Simulation summary

| compound | symmetry | functional | theoretical band gap [eV] |
|---|---|---|---|
| tetragonal Ni3MnCa2As4 | P-4m2 | HSE06 | 0.00 |
| monoclinic PuCa3N4 | P2/c | HSE06 | 1.77 |
| orthorhombic AlFeMg14O16 | Pmmm | HSE06 | 1.21 |
| triclinic C26H42Si2 | P-1 | r2SCAN+rVV10 | 2.60 |
| monoclinic NpAg2CaCl8 | P2/m | HSE06 | 2.13 |
| hexagonal V3SnAg2S6 | P-62m | HSE06 | 0.00 |
| monoclinic AgO2F | P21 | HSE06 | 1.85 |
| monoclinic PaMn2K3Se6 | C2/m | HSE06 | 2.51 |